Simulation summary

double-layer BiSe$_2$ by r²SCAN+rVV10 -> interfacial normal stiffness 50.7 GPa/nm, shear-mode force constant per unit area 13.0 GPa/nm, vdW gap between facing atomic planes 1.801 Å
double-layer Sb$_2$Se$_3$ by r²SCAN+rVV10 -> interfacial normal stiffness 41.6 GPa/nm, shear-mode force constant per unit area 17.2 GPa/nm, vdW gap between facing atomic planes 2.832 Å
double-layer YTe$_3$ by r²SCAN+rVV10 -> interfacial normal stiffness 53.3 GPa/nm, shear-mode force constant per unit area 14.5 GPa/nm, vdW gap between facing atomic planes 3.733 Å
double-layer AcTe$_3$ by r²SCAN+rVV10 -> interfacial normal stiffness 43.1 GPa/nm, shear-mode force constant per unit area 11.7 GPa/nm, vdW gap between facing atomic planes 3.758 Å